Simulation summary

CaMg5In2 (Immm) by r2SCAN => reflectance (450 nm) 73 %, reflectance (550 nm) 75 %, reflectance (633 nm) 71 %, reflectance (650 nm) 70 %
CrNi7 (Fm-3m) by r2SCAN => reflectance (450 nm) 56 %, reflectance (550 nm) 65 %, reflectance (633 nm) 67 %, reflectance (650 nm) 68 %
Mg2In2Sn3 (Cmmm) by r2SCAN => reflectance (450 nm) 85 %, reflectance (550 nm) 86 %, reflectance (633 nm) 85 %, reflectance (650 nm) 84 %
La4C2S (R-3m) by r2SCAN+rVV10 => reflectance (450 nm) 32 %, reflectance (550 nm) 44 %, reflectance (633 nm) 40 %, reflectance (650 nm) 39 %
Ag4SO4 (I-42m) by r2SCAN => reflectance (450 nm) 15 %, reflectance (550 nm) 24 %, reflectance (633 nm) 41 %, reflectance (650 nm) 42 %
VMoGaC (P-3m1) by r2SCAN => reflectance (450 nm) 47 %, reflectance (550 nm) 47 %, reflectance (633 nm) 50 %, reflectance (650 nm) 51 %
LaPtGa (P6₃/mmc) by r2SCAN => reflectance (450 nm) 33 %, reflectance (550 nm) 43 %, reflectance (633 nm) 60 %, reflectance (650 nm) 62 %
CaPdAu₆ (P4/mmm) by r2SCAN => reflectance (450 nm) 51 %, reflectance (550 nm) 54 %, reflectance (633 nm) 62 %, reflectance (650 nm) 65 %
La₄In₅Ge₂ (P2/m) by r2SCAN => reflectance (450 nm) 49 %, reflectance (550 nm) 52 %, reflectance (633 nm) 53 %, reflectance (650 nm) 54 %
Y₂Ni₄Ge₃Si (P-4m2) by r2SCAN => reflectance (450 nm) 41 %, reflectance (550 nm) 41 %, reflectance (633 nm) 54 %, reflectance (650 nm) 55 %
ScHfN₂ (P6₃/mmc) by r2SCAN => reflectance (450 nm) 17 %, reflectance (550 nm) 30 %, reflectance (633 nm) 45 %, reflectance (650 nm) 47 %
Sc₄InC₂Bi (P-6m2) by r2SCAN => reflectance (450 nm) 40 %, reflectance (550 nm) 49 %, reflectance (633 nm) 49 %, reflectance (650 nm) 49 %